When the RhAl(110) slab with one C atom substituted at the Al site 2.2 Å below its Al/Rh-terminated surface (optimized geometry has C off its nominal site) is calculated with rev-vdW-DF2 (remark: run without spin, though it may be magnetic), the height h of C above the top atoms of the bare surface is -1.27 Å, the off-site displacement of C is 1.31 Å, the C–Rh nearest-neighbour distance is 1.94 Å, the C–Al nearest-neighbour distance is 2.21 Å, the net Bader charge of C is -0.72 e and the maximal displacement magnitude among host atoms is 0.50 Å.